First-principles data

When an atomically thin sheet of Se1 Te3 W2 [P2/m, #10] (2 layers) is calculated with r2SCAN+rVV10, the calculated E$_{g}$^dir is 1.213 eV.
We ran PBEsol on the (10-10) surface plane of Ag1 Cs2 I6 La1 [P-3m1, #164] (21.7 Å film) and found that its calculated E$_{g}$^dir is 2.475 eV.
We ran HSE06 on the (110) surface of Cu2HgSiS2Se2 [Fmm2] (5.6 Å film) and found that its calculated E$_{g}$^dir is 1.985 eV.
We ran MS0 on the (010) surface plane of Ag2 Cd1 S3 Se1 Si1 [Cm, #8] (7.8 Å film) and found that its calculated E$_{g}$^dir is 1.985 eV.
We ran PBEsol on Ac1 Mg1 O6 Re1 [P312, #149] and found that its calculated E$_{g}$^dir is 1.955 eV.
We ran HISS on a sheet of MgBi2Te4 [R-3m] (2 layers) and found that its calculated E$_{g}$^dir is 1.520 eV and its m$_{h}$* (harmonic average over directions) is 1.735 mₑ.
We ran HSE12s+SOC on Ge2 S1 Sb4 Te7 [Pm, #6] (remark: doubtful: the gap is so narrow that the bands may be crossed or inverted) and found that its calculated E$_{g}$^dir is 0.114 eV.
We ran rev-vdW-DF2 on an atomically thin sheet of 3R-Lu$_{2}$CCl$_{2}$ (1 layer) and found that its calculated E$_{g}$^dir is 1.020 eV.